Calculated properties

r2SCAN gives S on N's site next to Zr on Al's site in wurtzite AlN in P63mc (in its lowest form at each charge) (remark: not checked against measurements) a relaxation volume for q = +1, EF at the VBM of 21.8 Å³, a relaxation volume ΔV_rel of the +1 charge state, Fermi energy at the conduction band edge of 28.6 Å³, a ∂E^f/∂ε_biax, (001) plane, tensile ε > 0, q = +1, EF = VBM of -409 meV/%, a rate of change of the formation energy with uniaxial-stress tensile strain along [100], q = +1, Fermi energy at the valence band edge, lowest value over orientations of -166 meV/% and a formation energy change per unit tensile strain under [100] uniaxial stress, highest value over orientations, q = +1, EF at the valence band maximum of -136 meV/%.
HSE06 on r2SCAN geometries predicts that 3C-SiC (F-43m) with In on 3.7% of the C sites (1.8×10²¹ cm⁻³) (periodic array of neutral dopants, at the undoped r2SCAN lattice, no spin-orbit coupling) (remark: not checked against measurements; dopant states pin the Fermi level, so the carrier count is an estimate) has a calculated mean energy of the second-lowest majority-spin In p level in the gap (above the valence band edge) of 1.91 eV and a calculated bottom of the second-lowest majority-spin In p level in the gap (above the valence band edge) of 1.72 eV.
r2SCAN ΔSCF on r2SCAN+rVV10 geometries predicts that a C atom (bonded to H, O and 2 C; one of 4 alike) of intact adsorbed Ti(OiPr)4 on pristine β-Si3N4(0001) (θ = 0.67 nm⁻²) (remark: its lab check passed, but had no case like this; the surface is metastable, as it has a lower form) has a C 1s binding energy (referenced to the vacuum level of the adsorbate-free surface, calibrated to one measured line) of 292.42 eV.
r2SCAN+rVV10 gives the MoSi2N4/MoSi2N4 bilayer at 0° twist in AbBcBbA BcCaCcB registry (biaxial strain of +4%, stacking sequence read from the bottom up, capital letters denote anions) (remark: not checked against measurements) an interlayer gap Δz between the interfacial atomic planes of 2.973 Å, an electrostatic potential of the top vacuum region relative to the bottom one of 200.0 mV, an interlayer shear phonon frequency with the layers treated as rigid of 20.9 cm^-1, a rigid-layer LBM frequency of 34.4 cm^-1, a difference in mean electrostatic potential at the atomic sites (upper layer minus lower) of 195.4 mV and a net electron gain of the top layer from the bottom layer of -4.17 ×10¹² cm⁻².
PBEsol ΔSCF on r2SCAN+rVV10 geometries predicts that a surface Ti atom (bonded to 8 Si, and to F of the adsorbate; level with the adsorbate-free surface's top heavy atom) beside intact adsorbed octafluorocyclobutane on bare C54-TiSi2(001) (coverage 0.64 per nm²) (remark: its lab check passed, but had no case like this; the thin slab distorts; the surface is metastable, as it has a lower form; at best metastable, as a reacted form is lower) has an EB(Ti 2p3/2) − EB(substrate Ti 2p3/2) of 0.45 eV.
r2SCAN gives an O atom (bonded to 2 In and 2 Zn; 3.45 Å from the defect) at interstitial H (charge +1; as a hydroxyl; nearest metals Zn at 2.2 Å, In at 2.5 Å, In at 2.7 Å, Zn at 2.8 Å and Zn at 2.9 Å) in amorphous InZnO_x (In/Zn = 1/2) (remark: such values missed their lab check; a learned potential made the glass) a C_Q (e²qQ/h) of ¹⁷O of -2.49 MHz and an asymmetry parameter of the nuclear quadrupole interaction of 0.26.
G0W0@ωB97X-D3(BJ)//ωB97X-D3(BJ) predicts that gaseous WCl5(C2H4) (name: pentachloro(ethylene)tungsten) (remark: not checked against measurements) has a binding energy of occupied level 19 counted down from the HOMO, degenerate levels counted once of 25.0 eV, a binding energy of occupied level 20 counted down from the HOMO, degenerate levels counted once of 25.6 eV and a binding energy of occupied level 21 counted down from the HOMO, degenerate levels counted once of 25.9 eV.
TASK gives nitrogen vacancy near the interface of (0001)-oriented GaN with Al2O3 (interface 2 (Al2O3 on N-polar GaN(000-1)), 0.9 Å into the GaN) (remark: one site in one model; a metastable level in HSE06; a lower state of another sort isn't counted; the same calculation in HSE06 missed its lab check) a defect transition level (+3/+2) above EV of GaN of 0.35 eV.
r2SCAN+rVV10 predicts that 16-formula-unit wurtzite CaO supercell with 2 Zn_Ca (one SQS, stress-free, space group Pm) (remark: not checked against measurements; the wurtzite cell's phonons weren't tested) has a smallest unit-cell parameter of 3.879 Å, a middle lattice parameter of 3.892 Å, a largest lattice constant of 4.756 Å, a unit-cell volume per formula unit (V/Z) of 31.06 Å³ and a largest atomic shift from an ideal position of 0.73 Å.
LAK on r2SCAN geometries gives an In atom (with a share of the trapped electrons; neighbours O at 2.15, 2.18, 2.22 and 2.24 Å; nearest metal Zn at 2.84 Å; 1.71 Å from the defect) at an O vacancy (charge 0; the missing O was bonded to 1 In, 1 Ga and 2 Zn; nearest metals Zn at 1.7 Å, In at 1.7 Å, Zn at 1.8 Å, Ga at 2.4 Å and Ga at 3.6 Å) in amorphous In-Ga-Zn oxide (In:Ga:Zn = 1:4:1) (remark: such values missed their lab check, which had only other elements; a learned potential made the glass) a ¹¹⁵In quadrupole coupling C_Q (eQV_zz/h) of 154 MHz and an asymmetry parameter of the nuclear quadrupole interaction of 0.43.
r2SCAN gives vanadium interstitial in amorphous ZrB2 (optimized from starting points in the largest free-volume pockets, avg. over sites) (remark: a learned potential made the glass) a QTAIM charge of V at the saddle point of the hop with the smallest migration barrier of 0.73 e, a V_Bader(V) at the lowest-barrier saddle point of 11.5 Å³, a magnetic moment of V at the saddle point of the jump with the lowest migration barrier of 0.6 μB and a nearest-neighbor distance of V at the saddle point of the lowest-barrier hop of 2.10 Å.
DD-PBE0 on HSE06 geometries predicts that the F-N pair (F_i–N_O) in baddeleyite (ZrO2) (charge -1, spin 1/2, on the O site with 3 Zr at a mean 2.09 Å, about C1 symmetry, nucleus: Zr with 6 O at 2.07 to 2.35 Å, 1 N at 2.13 Å and 1 F at 2.54 Å, 2.13 Å from the atom with the most spin) (remark: this charge is never the stable one; the isotropic part is numerically unsure by about 3 MHz; the isotropic part lacks core polarization) has an isotropic ⁹¹Zr HFCC of -3.85 MHz.
HSE06 ΔSCF on r2SCAN geometries gives a substitutional Rh impurity at the Ti site in rutile (TiO2) (charge -1, atom: Ti with 6 O at 1.89 to 2.01 Å, 2.9 Å from the defect) (remark: such values missed their lab check, which had only other elements) an EB(Ti 2p) − EB(Ti 2p, perfect crystal) of -0.25 eV.
DD-r2SCAN gives Li on Ga's site next to O on N's site in wurtzite GaN in P63mc (net spin 2 μB at charge +1 and 1 μB at charge 0) (remark: such values missed their lab check) a vertical emission energy for radiative electron capture at charge state +1 of 2.51 eV and an optical ionization energy (vertical) for hole detrapping from charge +1 of 1.18 eV.
PBEsol on HSE06 geometries predicts that the Si-Al pair (Si_Y–Al_Y) in bixbyite Y2O3 (charge 0, spin 1/2, on the Y site with 6 O at a mean 2.28 Å and the Y site with 6 O at a mean 2.28 Å, about C1 symmetry, nucleus: Y with 6 O at 2.22 to 2.79 Å, 3.91 Å from the atom with the most spin) (remark: hardly checked against measurements for such a metal; this charge is never the stable one; the orbital term is left out, and may be large; the isotropic part lacks core polarization) has a ⁸⁹Y isotropic hyperfine coupling constant of -66.1 MHz and an Y-89 axial HFCC b (A∥ = a_iso + 2b) of -4.39 MHz.
r2SCAN on r2SCAN+rVV10 geometries gives an O atom (bonded to Mo, and to Ga of the surface) of intact adsorbed MoO2Cl2 on pristine β-Ga2O3(010) (θ = 0.73 nm⁻²) (remark: the surface is metastable, as it has a lower form; at best metastable, as a reacted form is lower) an atoms-in-molecules (AIM) charge on O in the ground state of -0.96 e.